DFT results

## B2 ScAg, +3% uniaxial deformation along [001]
DFT (PBEsol) results
basal-plane ρλ: 10.34 10⁻¹⁶ Ω m²
ρλ along the c-axis: 9.262 10⁻¹⁶ Ω m²
total energy per atom referenced to zero strain: 1.402 meV per atom
uniaxial stress σ (positive in tension): 1.117 GPa

## γ-titanium monoaluminide, 8 GPa
vdW-DF-cx results
basal-plane ρλ: 7.632 10⁻¹⁶ Ω m²
ρλ along the c-axis: 9.993 10⁻¹⁶ Ω m²

## rock-salt titanium mononitride (Fm3̄m, no. 225), -2% uniaxial deformation along [111]
DFT (PBEsol) results
basal-plane ρλ: 6.004 10⁻¹⁶ Ω m²
ρλ along the c-axis: 5.694 10⁻¹⁶ Ω m²
total energy per atom referenced to zero strain: 5.030 meV per atom
uniaxial stress σ (positive in tension): -8.835 GPa

## RuCuTi₂ (P4/mmm, no. 123), using the RuCuAl₂ cell parameters
DFT (r2SCAN) results
basal-plane ρλ: 10.05 10⁻¹⁶ Ω m²
ρλ along the c-axis: 7.494 10⁻¹⁶ Ω m²

## Ag (Fm-3m), -1.5% biaxial strain in the (001) plane
WC results
basal-plane ρλ: 8.359 10⁻¹⁶ Ω m²
ρλ along the c-axis: 8.290 10⁻¹⁶ Ω m²

## NbPt (P6₃/mmc, no. 194)
DFT (PBEsol) results
basal-plane ρλ: 8.009 10⁻¹⁶ Ω m²
ρλ along the c-axis: 9.806 10⁻¹⁶ Ω m²

## rock-salt ZrN (Fm-3m), +3.6% biaxial strain in the (001) plane, other dimensions held
DFT (PBE) results
basal-plane ρλ: 7.311 10⁻¹⁶ Ω m²
ρλ along the c-axis: 6.757 10⁻¹⁶ Ω m²
total energy per atom referenced to zero strain: 53.34 meV per atom
mean in-plane stress σ∥ (positive = tensile): 17.90 GPa

## TaSiC₂ (P3m1, no. 156)
DFT (r2SCAN) results
basal-plane ρλ: 14.30 10⁻¹⁶ Ω m²
ρλ along the c-axis: 14.98 10⁻¹⁶ Ω m²

## Ta₃Ru₂W (P4/mmm, no. 123)
DFT (r2SCAN) results
basal-plane ρλ: 11.20 10⁻¹⁶ Ω m²
ρλ along the c-axis: 28.41 10⁻¹⁶ Ω m²
Voigt-Reuss-Hill Poisson ratio ν_VRH: 0.337
polycrystalline longitudinal sound velocity: 4.967 km/s
transverse wave speed cT in a polycrystalline solid: 2.461 km/s
θD from elastic constants: 325.7 K

## alpha-titanium
DFT (r2SCAN) results
basal-plane ρλ: 13.08 10⁻¹⁶ Ω m²
ρλ along the c-axis: 10.46 10⁻¹⁶ Ω m²

## AlZrC2 (R-3m), on the lattice of HfZrC2
DFT (PBEsol) results
basal-plane ρλ: 8.063 10⁻¹⁶ Ω m²
ρλ along the c-axis: 10.96 10⁻¹⁶ Ω m²

## TiTaIr2 (P4/mmm)
DFT (r2SCAN) results
basal-plane ρλ: 8.960 10⁻¹⁶ Ω m²
ρλ along the c-axis: 16.61 10⁻¹⁶ Ω m²

## WMo₂ (I4/mmm, no. 139)
DFT (PBEsol) results
basal-plane ρλ: 6.788 10⁻¹⁶ Ω m²
ρλ along the c-axis: 6.463 10⁻¹⁶ Ω m²

## HfMoCN (P3m1, no. 156)
DFT (r2SCAN) results
basal-plane ρλ: 11.36 10⁻¹⁶ Ω m²
ρλ along the c-axis: 130.2 10⁻¹⁶ Ω m²

## HfZr₂CN₂ (P3̄m1, no. 164)
DFT (PBEsol) results
basal-plane ρλ: 8.516 10⁻¹⁶ Ω m²
ρλ along the c-axis: 10.48 10⁻¹⁶ Ω m²
Voigt-Reuss-Hill Poisson ratio ν_VRH: 0.222
polycrystalline longitudinal sound velocity: 7.281 km/s
transverse wave speed cT in a polycrystalline solid: 4.350 km/s
θD from elastic constants: 625.9 K

## rock-salt NbC (Fm-3m), +3% biaxial strain in the (001) plane
DFT (r2SCAN) results
basal-plane ρλ: 7.481 10⁻¹⁶ Ω m²
ρλ along the c-axis: 7.078 10⁻¹⁶ Ω m²
total energy per atom referenced to zero strain: 43.19 meV per atom
mean in-plane stress σ∥ (positive = tensile): 19.02 GPa

## Ni₃CuIn₂ (P6̄m2, no. 187)
DFT (PBEsol) results
basal-plane ρλ: 16.78 10⁻¹⁶ Ω m²
ρλ along the c-axis: 10.38 10⁻¹⁶ Ω m²
Voigt-Reuss-Hill Poisson ratio ν_VRH: 0.308
polycrystalline longitudinal sound velocity: 4.907 km/s
transverse wave speed cT in a polycrystalline solid: 2.583 km/s
θD from elastic constants: 345.3 K

## B2 CoAl (Pm-3m), +0.75% biaxial strain in the (111) plane
DFT (r2SCAN) results
basal-plane ρλ: 19.38 10⁻¹⁶ Ω m²
ρλ along the c-axis: 19.44 10⁻¹⁶ Ω m²
total energy per atom referenced to zero strain: 1.807 meV per atom
mean in-plane stress σ∥ (positive = tensile): 3.396 GPa

## TiRhAl₂ (P6̄m2, no. 187), using the TiAgAl₂ cell parameters
DFT (r2SCAN) results
basal-plane ρλ: 9.156 10⁻¹⁶ Ω m²
ρλ along the c-axis: 17.68 10⁻¹⁶ Ω m²

## body-centered cubic metallic lithium, biaxial ε∥ = -3%, (001) plane
DFT (r2SCAN) results
basal-plane ρλ: 9.623 10⁻¹⁶ Ω m²
ρλ along the c-axis: 9.611 10⁻¹⁶ Ω m²
total energy per atom referenced to zero strain: 0.480 meV per atom
mean in-plane stress σ∥ (positive = tensile): -0.096 GPa

## rock-salt lanthanum monoantimonide (Fm3̄m, no. 225), (001) in-plane biaxial strain of -3%, no out-of-plane cell relaxation
DFT (PBEsol) results
basal-plane ρλ: 76.71 10⁻¹⁶ Ω m²
ρλ along the c-axis: 80.95 10⁻¹⁶ Ω m²
total energy per atom referenced to zero strain: 33.01 meV per atom
mean in-plane stress σ∥ (positive = tensile): -5.720 GPa

## face-centered cubic iridium, biaxial ε∥ = +3%, (001) plane
DFT (r2SCAN) results
basal-plane ρλ: 3.656 10⁻¹⁶ Ω m²
ρλ along the c-axis: 4.143 10⁻¹⁶ Ω m²
total energy per atom referenced to zero strain: 48.75 meV per atom
mean in-plane stress σ∥ (positive = tensile): 17.62 GPa

## 1T-LiTiSe₂
DFT (PBEsol) results
basal-plane ρλ: 11.66 10⁻¹⁶ Ω m²
ρλ along the c-axis: 40.06 10⁻¹⁶ Ω m²

## PtRh (P3̄m1, no. 164)
DFT (PBE) results
basal-plane ρλ: 4.326 10⁻¹⁶ Ω m²
ρλ along the c-axis: 5.615 10⁻¹⁶ Ω m²

## NiCuGa (P3m1, no. 156), using the NiCuAl cell parameters
DFT (r2SCAN) results
basal-plane ρλ: 8.365 10⁻¹⁶ Ω m²
ρλ along the c-axis: 8.737 10⁻¹⁶ Ω m²

## HfTiCN (P3m1)
DFT (r2SCAN) results
basal-plane ρλ: 19.33 10⁻¹⁶ Ω m²
ρλ along the c-axis: 8.200 10⁻¹⁶ Ω m²

## Sc₂PC₂ (I4/mmm, no. 139)
DFT (PBEsol) results
basal-plane ρλ: 17.68 10⁻¹⁶ Ω m²
ρλ along the c-axis: 11.59 10⁻¹⁶ Ω m²
Voigt-Reuss-Hill Poisson ratio ν_VRH: 0.208
polycrystalline longitudinal sound velocity: 8.841 km/s
transverse wave speed cT in a polycrystalline solid: 5.367 km/s
θD from elastic constants: 762.7 K

## AlB2-type niobium diboride (P6/mmm, no. 191), 4 GPa
DFT (r2SCAN) results
basal-plane ρλ: 6.114 10⁻¹⁶ Ω m²
ρλ along the c-axis: 5.773 10⁻¹⁶ Ω m²

## YGa₂ (P6/mmm, no. 191), 4 GPa
DFT (PBEsol) results
basal-plane ρλ: 12.73 10⁻¹⁶ Ω m²
ρλ along the c-axis: 19.02 10⁻¹⁶ Ω m²

## osmium (Os) (P6₃/mmc, no. 194), 6 GPa
DFT (PBEsol) results
basal-plane ρλ: 6.309 10⁻¹⁶ Ω m²
ρλ along the c-axis: 4.276 10⁻¹⁶ Ω m²

## TiRuCN (P3m1, no. 156)
DFT (PBEsol) results
basal-plane ρλ: 11.84 10⁻¹⁶ Ω m²
ρλ along the c-axis: 24.77 10⁻¹⁶ Ω m²

## ε-HfH2 (I4/mmm)
DFT (r2SCAN) results
basal-plane ρλ: 19.15 10⁻¹⁶ Ω m²
ρλ along the c-axis: 18.55 10⁻¹⁶ Ω m²